Simulation summary

Formula, Space group, Case, Theory, Remark, Result, expt.
Co-Sn compound CoSn4, Ccce, keeping the AuSn4 lattice, GGA-PBEsol, -, N(E) within ~0.2 eV of EF 0.584 states/eV per atom, -
yttrium cobalt boride YCo3B2, P6/mmm, -, LAK, -, N(E) within ~0.2 eV of EF 0.505 states/eV per atom, -
L12 Ni3Mn, -, -, MGGAC, -, N(E) within ~0.2 eV of EF 0.426 states/eV per atom; spin polarisation near the Fermi level -31.99 %; largest single-site spin moment (m_max) 3.683 Bohr magnetons, "ordered moment 3.18 μB (powder, for Mn, ordered, W = 0.905, neutron diffraction)"
BaSrCuZn, R3m, on the lattice of BaSrPtZn, r2SCAN+D3(BJ)-ATM, -, N(E) within ~0.2 eV of EF 0.835 states/eV per atom, -
Mg2EuAs2, P-3m1, -, r²SCAN, -, N(E) within ~0.2 eV of EF 0.799 states/eV per atom; spin polarisation near the Fermi level 99.91 %; largest single-site spin moment (m_max) 6.913 Bohr magnetons, -
Ba-In-Zn compound Ba3In2Zn, P4/mmm, -, HSE, doubtful, N(E) within ~0.2 eV of EF 0.673 states/eV per atom, -
Zr-Ag-Zn compound Zr3AgZn2, P4/mmm, -1.6% (001) biaxial strain, GGA-PBEsol, -, N(E) within ~0.2 eV of EF 0.676 states/eV per atom; elastic strain energy -0.534 meV atom⁻¹; mean biaxial stress (tension positive) 0.721 GPa, -
Mg-Nb-Ti compound MgNb2Ti, P4/mmm, -, LAK, doubtful, N(E) within ~0.2 eV of EF 0.956 states/eV per atom; mean carrier speed at the Fermi energy 2.832 10⁵ m/s, -
Mg-Ni-Pt-Zn compound MgNiPtZn, F-43m, keeping the MgIrPtZn lattice, DFT-LDA, -, N(E) within ~0.2 eV of EF 0.480 states/eV per atom; largest single-site spin moment (m_max) 0.000 Bohr magnetons, -
InSn, Pm-3m, -, PBEsol+SOC, -, N(E) within ~0.2 eV of EF 0.546 states/eV per atom; mean carrier speed at the Fermi energy 12.35 10⁵ m/s, -
ordered Sn0.5Ge0.25Si0.25, Cm, -, mBEEF, -, N(E) within ~0.2 eV of EF 0.387 states/eV per atom, -
Ti4Si3Pt, Cmmm, -, r²SCAN, -, N(E) within ~0.2 eV of EF 0.567 states/eV per atom, -
Cr-Co compound Cr3Co, Pmmm, -, GGA-PBEsol, doubtful, N(E) within ~0.2 eV of EF 1.129 states/eV per atom, -
TaVCN, P-3m1, -, HSE, -, N(E) within ~0.2 eV of EF 0.436 states/eV per atom; GH 217.3 GPa; Hill-averaged Young's modulus 532.7 GPa; elastic stiffness constant C11 561.0 GPa; elastic stiffness constant C12 110.4 GPa; elastic stiffness constant C13 229.9 GPa, -
tin germanide SnGe5, P3m1, -, OFR2, -, N(E) within ~0.2 eV of EF 0.040 states/eV per atom, -
Sr3MgAg2, P4/mmm, -, r2SCAN+SOC, -, N(E) within ~0.2 eV of EF 0.870 states/eV per atom, -